First-principles data

C on O's site next to P on Si's site in alpha-quartz SiO2 (P3221) (charge +1, C1 symmetry) was studied in RPBE at r²SCAN's lattice, where its mean distance from P to 3 O neighbours (for the defect's P) equals 1.558 Å and its bond length C-P (at the defect) equals 1.716 Å.